Simulation summary

formula & symmetry & system & theory & result \\
\hline
α-MoTe$_{2}$ & - & substitutional selenium on the tellurium site & r2SCAN+rVV10 & net atomic charge of Se from Bader analysis, defect charge state 0 -0.64 e \\
C & Fd$\bar{3}$m & selenium at a substitutional site & r²SCAN & net atomic charge of Se from Bader analysis, defect charge state +2 1.13 e; net atomic charge of Se from Bader analysis, defect charge state +1 1.06 e; net atomic charge of Se from Bader analysis, defect charge state 0 1.03 e; net atomic charge of Se from Bader analysis, defect charge state -1 0.87 e \\
MgO & Fm$\bar{3}$m & substitutional selenium on the oxygen site & r²SCAN & net atomic charge of Se from Bader analysis, defect charge state +4 0.67 e; net atomic charge of Se from Bader analysis, defect charge state +2 -0.93 e; net atomic charge of Se from Bader analysis, defect charge state +1 -1.21 e; net atomic charge of Se from Bader analysis, defect charge state 0 -1.64 e \\